DFT results

Formula	Symmetry	Case	Theory	Remark	Highest phonon wavenumber at q = 0 (without LO–TO splitting) [cm⁻¹]
SnVTe4	No. 187	-	r2SCAN+rVV10	without LO-TO splitting	287
A15 Mo3Ir	-	-2% uniaxial strain along [111]	HSE	without LO-TO splitting	222
Cd3Hg2S3Se2	No. 160	-	r²SCAN	without LO-TO splitting	282
RhAlBr6	No. 5	-	r2SCAN+D3(BJ)	without LO-TO splitting	311